Calculated properties

Compound & Functional & Remark & Valence offset (film less substrate) [eV] & Conduction offset (film less substrate) [eV] & expt. \\
\hline
P-62m CaP(10-10) on I41/amd HfSiO4(101) & r²SCAN+rVV10 with HSE06 band edges & - & 4.43 & -1.84 & - \\
BP(110) deposited on SrN$_2$O$_6$(110) & r²SCAN+rVV10 with HSE06 band edges & - & 4.23 & 0.40 & - \\
F-43m TiCoSb(110) on P21/c As2Se3(010) & r²SCAN+rVV10 with HSE06 band edges & - & -0.28 & -0.85 & - \\
Ba$_5$Nb$_4$O$_{15}$(0001) deposited on AgLaOS(001) & r²SCAN+rVV10 with HSE06 band edges & - & -2.20 & -0.50 & - \\
BeTe(110) deposited on Ge(110), coincidence cell 2 & HSE & this method missed its lab check & -0.89 & 0.78 & - \\
Pnma Rb2ZnCl4(010) on R-3m RbYS2(10-14) & r²SCAN+rVV10 with HSE06 band edges & - & -2.81 & -0.07 & - \\
SrCl$_2$(111) deposited on HfS$_2$(0001) & r²SCAN+rVV10 with HSE06 band edges & - & -1.45 & 3.35 & - \\
ZnSnP$_2$(110) deposited on AlInP$_2$(112) [zincblende (110)], coincidence cell 2 & r²SCAN+rVV10 with dielectric-dependent hybrid r²SCAN band edges & not checked against measurements & 0.39 & -0.20 & - \\
BaSe$_3$(100) deposited on WSe$_2$(0001) & r²SCAN+rVV10 with HSE06 band edges & - & -0.69 & -0.25 & - \\
SiO$_2$(101) [I$\bar{4}$2d] deposited on CaCd$_2$Sb$_2$(10$\bar{1}$1) & r²SCAN+rVV10 with HSE06 band edges & - & -5.05 & 2.20 & - \\
SnS$_2$(0001) deposited on Zr$_3$GeO$_8$(101) & r²SCAN+rVV10 with HSE06 band edges & - & -0.24 & -3.67 & - \\
AlAs(110) deposited on XeF$_4$(10$\bar{2}$) & r²SCAN+rVV10 with HSE06 band edges & - & 0.20 & -2.47 & - \\
AgAlS$_2$(101) deposited on CrN(100) & r²SCAN+rVV10 with HSE06 band edges & - & -0.67 & 0.90 & - \\
P-4m2 CdZnTe2(112) [zincblende (110)] on I-42d ZnSnSb2(110), fit 2 & r²SCAN+rVV10 with HSE06 band edges & not checked against measurements & -0.73 & 0.43 & - \\
InSb(110) deposited on Ge(110) & r²SCAN+rVV10 with HSE06 band edges & - & -0.40 & -0.98 & the interface of Ge with InSb: valence band offset 0 eV (in size, Ge overlayer on InSb substrate, photoemission), conduction band offset 0.5 eV (Ge's edge is the higher, (110) face, amorphous Ge on InSb(110), photoemission) \\
CsH(100) deposited on SrZrN$_2$(10$\bar{1}$4) & r²SCAN+rVV10 with HSE06 band edges & - & -1.58 & 0.49 & - \\